With DFT (PBEsol), we obtain for the titanium tantalum carbide Ti₅TaC₅ in C2/m a modulus of elasticity in shear of 171 GPa and an elastic modulus (E) of 416 GPa.

With DFT (r2SCAN), we obtain for monoclinic zirconium dioxide a temperature derivative of the energy gap near 300 K at constant lattice parameters, from r2SCAN lattice dynamics of -0.442 meV/K.

With the study of doping limits (r2SCAN, against HSE06's band edges), we obtain for the gallium aluminum phosphide GaAl₃P₄ in P4̄3m an E_pin(p-type) − E_VBM of -0.13 eV and an n-type doping limit below the CBM of -0.66 eV.

With the study of doping limits (r2SCAN, against HSE06's band edges), we obtain for In₂GeS in I4̄2d an n-type doping limit below the CBM of -0.70 eV, an E_pin(p-type) − E_VBM of 0.42 eV and a higher of the two doping limits, each measured into the gap from its band edge of 0.42 eV.

Calculations on a neutral Sc vacancy defect (VSc) in Sc₄GeSe₃ in I4/mmm with r2SCAN+rVV10 yield a change in total supercell magnetisation on introducing a vacancy of 0.00 μB.

With DFT (r2SCAN), we obtain for the (0001) surface of YZn3P3 in P63/mmc (remark: may be polar) a surface formation energy of 0.74 J m-2.

With DFT (r2SCAN), we obtain for Li2Ca4Si4O13 in P-1 an E_f of -3.15 eV/atom.

With r2SCAN+rVV10, we obtain for double hexagonal close-packed lanthanum (202̄1) a surface formation energy of 0.94 J m-2.